Simulation summary

[rev-vdW-DF2] nitrogen ad-atom on a single freestanding sheet of 2H-phase MoSe2 (remark: the same atoms are lower as another defect; such values missed their lab check): trap level Et − Ev (1+/0) = 0.09 eV, donor ionization energy (1+/0) = 1.40 eV, ε(+1/0) − E_vac = -5.44 eV, acceptor ionization energy (0/1−) = 1.24 eV, trap depth Ec − Et (0/1−) = 0.25 eV, ε(0/-1) − E_vac = -4.29 eV
[DFT-r2SCAN] amorphous In-Ga-Zn oxide (In:Ga:Zn = 5:1:6), O atom (bonded to 1 In and 3 Zn; 2.53 Å from the defect) (the lower in coupling of 2 such) at interstitial H (charge -1; as H on metal; nearest metals In at 1.9 Å, Zn at 1.9 Å, Zn at 2.4 Å, In at 2.5 Å and Ga at 3.2 Å) (remark: such values missed their lab check; a learned potential made the glass; usually not the lowest form at this charge): ¹⁷O quadrupole coupling C_Q (eQV_zz/h) = -3.13 MHz, asymmetry parameter of the nuclear quadrupole interaction = 0.89
[BEEF-vdW on rescaled rev-vdW-DF2 geometries] Si-terminated tetragonal WSi2(112) surface with one Si atom at 2.5 Å depth replaced by C (remark: the same calculation in rev-vdW-DF2 missed its lab check on pure metals): C-on-Si formation energy E_form (chemical potentials: gas-phase CH4 − 2 H2 for C, elemental solid for Si) = 3.55 eV, ΔE_seg (this site minus the equivalent site at 4.4 Å depth) = -1.10 eV
[r²SCAN+rVV10] clean Cu(111), H2 adsorbed on a full inhibitor layer of 2,2,6,6-tetramethyl-3,5-heptanedione (enol) (bound by Hthd → C11H19O2* + ½ H2; 1.3 per nm²), supercell area of 1.48 nm²: minimum H(molecule)–Cu(surface) distance = 2.00 Å, maximum H–H bond extension Δr/r0 in the molecule on adsorption = 4 %, net Bader charge of the adsorbed molecule = -0.01 e